Calculated properties

When intermetallic Rh<sub>4</sub>PdPt<sub>5</sub> (space group P4/mmm) is calculated with DFT-r2SCAN, the electrons per atom (filled shells, Rh 4d) is 8.2, the band centre from the Fermi level (filled shells, Rh 4d) is -2.86 eV, the electrons per atom (filled shells, Pd 4d) is 9.2, the band centre from the Fermi level (filled shells, Pd 4d) is -2.78 eV, the electrons per atom (filled shells, Pt 5d) is 8.9 and the band centre from the Fermi level (filled shells, Pt 5d) is -3.68 eV.

When Ca3Co4Ge4 (space group I-43m) is calculated with DFT-r2SCAN, the electrons per atom (filled shells, Co 3d) is 8.0, the band centre from the Fermi level (filled shells, Co 3d) is -1.85 eV, the electrons per atom (filled shells, Ge 4s) is 1.6, the band centre from the Fermi level (filled shells, Ge 4s) is -8.91 eV, the electrons per atom (filled shells, Ge 4p) is 3.5 and the band centre from the Fermi level (filled shells, Ge 4p) is -2.91 eV.

When intermetallic SrCuAu<sub>4</sub>Al<sub>2</sub> (space group R-3m) is calculated with DFT-r2SCAN, the electrons per atom (filled shells, Cu 3d) is 9.8, the band centre from the Fermi level (filled shells, Cu 3d) is -2.74 eV, the electrons per atom (filled shells, Au 5d) is 9.7, the band centre from the Fermi level (filled shells, Au 5d) is -5.20 eV, the electrons per atom (filled shells, Al 3p) is 2.6 and the band centre from the Fermi level (filled shells, Al 3p) is -3.74 eV.

We ran DFT-r2SCAN on intermetallic ScNiAl<sub>3</sub> (space group Pnma) and found that its electrons per atom (filled shells, Sc 3d) is 1.9, its band centre from the Fermi level (filled shells, Sc 3d) is -1.66 eV, its electrons per atom (filled shells, Ni 3d) is 8.9, its band centre from the Fermi level (filled shells, Ni 3d) is -2.54 eV, its electrons per atom (filled shells, Al 3p) is 2.3 and its band centre from the Fermi level (filled shells, Al 3p) is -3.48 eV.